Simulation summary

We ran DFT-r2SCAN on an O atom (bonded to 1 In and 2 Ga; 2.46 Å from the defect) at interstitial H (charge -1; as H on metal; nearest metals Ga at 1.7 Å, In at 2.3 Å, Ga at 2.5 Å, Ga at 2.6 Å and Zn at 3.1 Å) in non-crystalline InGaZnO4 formed by cooling at 270 kelvin per picosecond (remark: such values missed their lab check; a learned potential made the glass; usually not the lowest form at this charge) and found that its NQCC C_Q for ¹⁷O is 6.13 MHz and its electric-field-gradient (EFG) asymmetry η is 0.46.